First-principles data

compound & space group & theory & result \\
\hline
Mn2Te2Se & P-3m1, #164 & r2SCAN+rVV10 & density 6.26 g/cm³; energy above competing phases 8 meV/atom; cohesive energy 3.54 eV/atom; states at Fermi level 0.25 per eV per atom \\
Ba4CoFeN4 & P21/m & HSE06 hybrid DFT & density 5.29 g/cm³ \\